Computed values

compound & symmetry & theory & incompressibility [GPa] \\
\hline
Ti₂Fe₃Al & P4/mmm & PET-OMat-S (machine-learned potential) & 170 \\